DFT results

DFT-HSE06 run on FrRuF6 (space group R-3m, rhombohedral), (11-20) face, 4.1 Å thick film finished: conduction band minimum below the vacuum level = 5.42 eV
DFT-r2SCAN run on Fr2NaAsBr6 (space group Fm-3m, cubic), (110) face, 15.6 Å thick film finished: conduction band minimum below the vacuum level = 3.49 eV
HISS run on LiCaAs, (001) film, about 8 Å thick, with Ba for the outermost Ca finished: conduction band minimum below the vacuum level = 1.10 eV
r2SCAN+D4+SOC run on MgCdTe2 (space group C2/m, monoclinic), (010) face, 4.2 Å thick film finished: conduction band minimum below the vacuum level = 3.78 eV
DFT-HSE06 run on In3P2Sb (space group Cmc2_1, orthorhombic), (110) face, 4.2 Å thick film finished: conduction band minimum below the vacuum level = 3.23 eV
DFT-r2SCAN run on Al5PSb4 (space group R3m, rhombohedral), (11-20) face, 4.3 Å thick film finished: conduction band minimum below the vacuum level = 3.66 eV
DFT (LDA) run on CsKO (space group C2/m), (001) surface, 13.5 Å film finished: conduction band minimum below the vacuum level = 1.64 eV
DFT-HSE06 run on Al2AsBi (space group I-42d, tetragonal), (110) face, 6.4 Å thick film finished: conduction band minimum below the vacuum level = 4.70 eV
HSEsol run on AuGaSe2 (space group P4_2/m, tetragonal), (101) face, 4.4 Å thick film finished: conduction band minimum below the vacuum level = 3.18 eV
DFT-r2SCAN run on Ca2CdO3 (space group Immm, orthorhombic), (001) face, 20.0 Å thick film finished: conduction band minimum below the vacuum level = 1.57 eV
HSE06+D3(BJ) run on TeAsCl (space group P6_3mc, hexagonal), atomically thin sheet, 2-layer stack (remark: doubtful) finished: conduction band minimum below the vacuum level = 6.83 eV
HSEsol run on InBN2 (space group I-42d), (110) surface, 7.9 Å film finished: conduction band minimum below the vacuum level = 3.78 eV